DyOF (R-3m, #166) was studied in PBEsol+SOC, where its density of states within about 0.2 eV of the Fermi level equals 2.339 states/eV per atom, its largest spin moment on one atom equals 4.754 μB and its largest orbital moment on one atom, in size equals 2.636 μB. Ga$_{5}$Ge(010) surface (Cmmm, #65) (17.9 Å thick) was studied in SG4, where its work function equals 4.20 eV.